crystal  case  method  remark  E_seg vs. substitutional solute in bulk Al (E_seg < 0: segregation favored) [eV]
Zn at the Σ11 (113)[11̄0] symmetric tilt grain boundary of fcc Al  solute on the Al site 2.5 Å away from the interface plane, boundary area of 0.93 nm² per solute atom  r²SCAN  this method missed its lab check  0.02